- Tc5Si3 [P63/mcm]: r2SCAN net magnetization 0.0 μB per atom
- Mo8C15O8N3Cl16 [C2]: r2SCAN+rVV10 (remark: the magnetic order is undecided) net magnetization 0.1 μB per atom
- beta-germanium telluride: r2SCAN net magnetization 0.0 μB per atom
- ReIr2 [P63/mmc]: r2SCAN+rVV10 net magnetization 0.0 μB per atom
- Rb3Po4O12 [Im-3m]: r2SCAN net magnetization 0.0 μB per atom
- Ca3InTe4 [Pm-3m]: r2SCAN net magnetization 0.0 μB per atom
- PdBe3Al2 [P63/mmc]: PBEsol net magnetization 0.0 μB per atom
- WCsO3 [Pm-3m]: r2SCAN (remark: the magnetic order is undecided) net magnetization 0.0 μB per atom